{"compound": "Cu3Au (111)/ThO2 (111)", "method": "r2SCAN+rVV10", "remark": "this method failed a lab check: a work of adhesion's change between two substrates", "work of separation [J/m^2]": 0.850, "W_adh (upper limit 2 × metal surface energy) [J/m^2]": 0.852, "wetting angle θ [deg]": 118}
{"compound": "orthorhombic Rb2S3 (010)/cubic PrN (100) interface", "method": "r2SCAN+rVV10", "work of separation [J/m^2]": 0.492, "closest atomic contact across the interface [Å]": 3.25, "potential step due to the interface dipole [eV]": -0.0652}
{"compound": "F-43m CuI(110) on I-42d CuGaSe2(101)", "method": "r2SCAN+rVV10", "work of separation [J/m^2]": 0.424, "closest atomic contact across the interface [Å]": 2.41, "potential step due to the interface dipole [eV]": 0.239}
{"compound": "orthorhombic LaYO3 (100)/monoclinic Al2O3 (100) interface", "method": "r2SCAN+rVV10", "work of separation [J/m^2]": 1.32, "closest atomic contact across the interface [Å]": 1.85, "potential step due to the interface dipole [eV]": -0.986}
{"compound": "L12 VRh3 (110)/orthorhombic Sb2S3 (101) interface, lattice match 2", "method": "r2SCAN+rVV10", "remark": "this method failed a lab check: work of separation", "work of separation [J/m^2]": 3.05}
{"compound": "monoclinic Y2SiO5 (10-1)/cubic Ge (111) interface", "method": "r2SCAN+rVV10", "work of separation [J/m^2]": 1.06, "closest atomic contact across the interface [Å]": 1.90, "potential step due to the interface dipole [eV]": -1.00}
{"compound": "cubic TiW (110) [bcc (110)]/c-BN (110) interface", "method": "r2SCAN+rVV10", "remark": "this method failed a lab check: work of separation", "work of separation [J/m^2]": 3.60}
{"compound": "rhombohedral MgPSe3 (0001)/cubic RbCaF3 (110) interface", "method": "r2SCAN+rVV10", "work of separation [J/m^2]": 0.241, "closest atomic contact across the interface [Å]": 2.99, "potential step due to the interface dipole [eV]": 0.000887}
{"compound": "orthorhombic Nb3B4 (001)/orthorhombic LaScO3 (001) interface", "method": "r2SCAN+rVV10", "remark": "this method failed a lab check: work of separation", "work of separation [J/m^2]": 2.45}
{"compound": "fcc Ag (111)/monoclinic ScAl3N4 (010) [wurtzite (11-20)] interface", "method": "r2SCAN+rVV10", "remark": "this method failed a lab check: work of separation", "work of separation [J/m^2]": 1.10}
{"compound": "Pm-3m TiRu(110) on Pm-3m Fe4N(110)", "method": "r2SCAN+rVV10", "work of separation [J/m^2]": 4.31, "closest atomic contact across the interface [Å]": 2.39, "contact potential V_c [eV]": 0.545}
{"compound": "cubic BaF2 (111)/trigonal CaI2 (0001) interface", "method": "r2SCAN+rVV10", "work of separation [J/m^2]": 0.259, "closest atomic contact across the interface [Å]": 3.64, "potential step due to the interface dipole [eV]": -0.00927}
{"compound": "Fm-3m NaI(100) on C2/m SrBi2O4(100)", "method": "r2SCAN+rVV10", "work of separation [J/m^2]": 0.249, "closest atomic contact across the interface [Å]": 2.50, "potential step due to the interface dipole [eV]": 0.651}
{"compound": "cubic ScPd3 (100)/cubic CoSi (100) interface", "method": "r2SCAN+rVV10", "work of separation [J/m^2]": 3.40, "closest atomic contact across the interface [Å]": 2.26, "contact potential V_c [eV]": 0.159}
{"compound": "hexagonal Mo2GaC (0001)/fcc Al (111) interface, lattice match 4", "method": "r2SCAN+rVV10", "work of separation [J/m^2]": 4.17, "closest atomic contact across the interface [Å]": 2.56, "contact potential V_c [eV]": 0.623}
{"compound": "Pm-3m HoMg(110) on P42/mnm RuO2(110)", "method": "r2SCAN+rVV10", "work of separation [J/m^2]": 5.39, "closest atomic contact across the interface [Å]": 1.94, "contact potential V_c [eV]": -1.66}
{"compound": "trigonal La2O3 (0001)/tetragonal ZnCN2 (110) interface", "method": "r2SCAN+rVV10", "work of separation [J/m^2]": 0.796, "closest atomic contact across the interface [Å]": 1.95, "potential step due to the interface dipole [eV]": -0.734}
{"compound": "hexagonal Hf (0001)/orthorhombic Co2Si (001) interface", "method": "r2SCAN+rVV10", "work of separation [J/m^2]": 4.54, "closest atomic contact across the interface [Å]": 2.31, "contact potential V_c [eV]": -0.156}
{"compound": "Bi (0001)/polar orthorhombic hafnia-structured ZrO2 (110)", "method": "r2SCAN+rVV10", "remark": "this method failed a lab check: a work of adhesion's change between two substrates", "work of separation [J/m^2]": 0.530, "W_adh (upper limit 2 × metal surface energy) [J/m^2]": 0.529, "wetting angle θ [deg]": 45.6}
{"compound": "fcc Al (111)/rhombohedral Ti5Al2C3 (0001) interface", "method": "r2SCAN+rVV10", "work of separation [J/m^2]": 3.62, "closest atomic contact across the interface [Å]": 2.64, "contact potential V_c [eV]": -0.713}
{"compound": "Immm Ti3B4(001) on P-6m2 WC(10-10)", "method": "r2SCAN+rVV10", "work of separation [J/m^2]": 4.22, "closest atomic contact across the interface [Å]": 1.72, "contact potential V_c [eV]": -1.77}
{"compound": "cubic GaAs (100)/monoclinic ZnAs2 (100) interface", "method": "r2SCAN+rVV10", "work of separation [J/m^2]": 1.15, "closest atomic contact across the interface [Å]": 2.41, "potential step due to the interface dipole [eV]": 1.07}
{"compound": "fcc Pd (100)/ε-GaSe (0001) interface", "method": "r2SCAN+rVV10", "remark": "this method failed a lab check: work of separation", "work of separation [J/m^2]": 1.27}
{"compound": "C2/c Ta2O5(100) on Cm ScAl3N4(010) [wurtzite (11-20)]", "method": "r2SCAN+rVV10", "work of separation [J/m^2]": 2.73, "closest atomic contact across the interface [Å]": 1.86, "potential step due to the interface dipole [eV]": 2.05}
{"compound": "Pnma Cr3C2(001) on C2/m Ca3V2O8(100)", "method": "r2SCAN+rVV10", "remark": "this method failed a lab check: work of separation", "work of separation [J/m^2]": 1.78}
{"compound": "tetragonal Ta3B2 (110)/orthorhombic NdRhO3 (100) interface", "method": "r2SCAN+rVV10", "remark": "this method failed a lab check: work of separation", "work of separation [J/m^2]": 5.11}
{"compound": "P6/mmm YSi2(10-10) on F-43m CdS(110)", "method": "r2SCAN+rVV10", "remark": "this method failed a lab check: work of separation", "work of separation [J/m^2]": 0.695}
{"compound": "cubic CdTe (110)/fluorite CaF2 (110) interface", "method": "r2SCAN+rVV10", "work of separation [J/m^2]": 0.252, "closest atomic contact across the interface [Å]": 2.35, "potential step due to the interface dipole [eV]": 1.49}
{"compound": "trigonal SnS2 (0001)/rhombohedral MgPSe3 (0001) interface", "method": "r2SCAN+rVV10", "work of separation [J/m^2]": 0.264, "closest atomic contact across the interface [Å]": 3.79, "potential step due to the interface dipole [eV]": 0.0692}
{"compound": "Pm-3m TaIr3(100) on Fd-3m NdMg2(100)", "method": "r2SCAN+rVV10", "work of separation [J/m^2]": 3.95, "closest atomic contact across the interface [Å]": 2.66, "contact potential V_c [eV]": 1.91}
{"compound": "Fm-3m Ca(110) on P63mc ZnO(11-20)", "method": "r2SCAN+rVV10", "remark": "this method failed a lab check: work of separation", "work of separation [J/m^2]": 3.42}
{"compound": "Ta (110)/Li-terminated LiAlO2 (101)", "method": "r2SCAN+rVV10", "remark": "this method failed a lab check: a work of adhesion's change between two substrates", "work of separation [J/m^2]": 1.41, "W_adh (upper limit 2 × metal surface energy) [J/m^2]": 1.41, "wetting angle θ [deg]": 120}